First-principles data

With DFT (r2SCAN), we obtain for Pt4Co5Mn in Cmcm a magnetic moment per atom of 1.5 μ_B/atom.

Calculations on Fe2Pb8O11 in P4/nnc with DFT (r2SCAN) yield an E_f of -1.3 eV per atom.

Calculations on Ga3AsTe2Se in Pmm2 with r2SCAN+rVV10 yield an E_f of -0.5 eV per atom.

Calculations on SnNb2B3 in Cmmm with DFT (r2SCAN) yield a magnetic moment per atom of 0.0 μ_B/atom.

Calculations on NaMn5Al4Si5O24As in I-4c2 with r2SCAN+U yield a ρ of 4.19 g/cm^3.

With DFT (r2SCAN), we obtain for the (113) surface of Sc2ZrWOs4 in P4/mmm a surface formation energy of 2.9 J/m^2.

With DFT (r2SCAN), we obtain for Hg2NiS in R3m a mean atomic volume of 21 Å^3/atom.

Calculations on CsSi3P3 in C2/m with r2SCAN+rVV10 yield a ρ of 3.04 g/cm^3, a decomposition energy ΔE_d (compound minus competing phases) of 4 meV per atom and an atomisation energy per atom of 4.08 eV per atom.

With DFT (r2SCAN), we obtain for HfY4N5 in R-3m a ρ of 7.20 g/cm^3, a decomposition energy ΔE_d (compound minus competing phases) of 42 meV per atom, an atomisation energy per atom of 6.62 eV per atom and a DOS at E_F of 0.12 per eV per atom.

With r2SCAN+rVV10, we obtain for AlBeAgTe3 in C222_1 a magnetic moment per atom of 0.0 μ_B/atom.

With r2SCAN+D4, we obtain for PtAlGeIrTe2 in P2_1/c a mean atomic volume of 20 Å^3/atom.

Calculations on Y3Si in Pnma with DFT (r2SCAN) yield a mean atomic volume of 28 Å^3/atom.

Calculations on CdHgTeS in R3m with r2SCAN+rVV10 yield an E_f of -0.4 eV per atom.

With r2SCAN+rVV10, we obtain for Sn2AlCuP4 in Pmn2_1 a G of 45 GPa and a Young modulus of 114 GPa.

With DFT (r2SCAN), we obtain for GaIn3S6 in I4_1/amd a bulk modulus K of 60 GPa.

With DFT (r2SCAN), we obtain for Be2Zr in I4_1/amd an E_f of -0.1 eV per atom.

With HSEsol, we obtain for Ga2InN3 in Cmc2_1 a calculated smallest direct band-gap energy E_g,dir of 2.27 eV, a calculated energy gap including spin-orbit interaction of 2.26 eV, a ρ of 6.67 g/cm^3 and a decomposition energy ΔE_d (compound minus competing phases) of 11 meV per atom.

Calculations on Li2MgV4B10F2 in R-3m with DFT (r2SCAN) yield a mean atomic volume of 10 Å^3/atom.

With DFT (r2SCAN), we obtain for ZnZrSi in Pnma a magnetic moment per atom of 0.0 μ_B/atom.

With r2SCAN+rVV10, we obtain for the Be17W2 (10-11) surface in R-3m a surface formation energy of 2.7 J/m^2.

With r2SCAN+rVV10, we obtain for the (312) surface of BaSnSb2 in I4/mcm a surface formation energy of 0.6 J/m^2.

With r2SCAN+rVV10, we obtain for GeAs4S8 in F-43m a magnetic moment per atom of 0.0 μ_B/atom.

Calculations on ZnPt8 in P-3m1 with DFT (r2SCAN) yield an E_f of -0.2 eV per atom.

With r2SCAN+D4, we obtain for LaGaC6 in P6/mmm a magnetic moment per atom of 0.0 μ_B/atom.

Measurements on V2ZrO7 (Pa-3) find an optical gap of 2.05 eV (ceramic, 298 K, UV-vis absorption). Calculations on cubic V2ZrO7 in Pa-3 with G0W0 with spin-orbit coupling yield a calculated band gap of 4.7 eV.

Calculations on the InRu2Lu3 (010) surface in Cmcm with r2SCAN+rVV10 yield a WF of 4.1 eV.

Calculations on Ca2Be19N14 in P1 with r2SCANh yield an E_f of -1.2 eV per atom.

With r2SCAN+rVV10, we obtain for VNbO5 in Pmn2_1 a ρ of 4.09 g/cm^3, a decomposition energy ΔE_d (compound minus competing phases) of 62 meV per atom and an atomisation energy per atom of 6.38 eV per atom.

Calculations on Zr9Li18AsN17 in P3m1 with DFT (r2SCAN) yield a mean atomic volume of 11 Å^3/atom.

With DFT (r2SCAN), we obtain for the TiAl3-type Ga3Hf (100) surface a surface formation energy of 1.5 J/m^2.

Calculations on S3O7 in P1 with DFT (r2SCAN) yield an E_f of -1.0 eV per atom.

Calculations on Ba2Mo2O5HF7 in P1 with hybrid DFT (HSE06) yield a calculated band gap of 5.2 eV.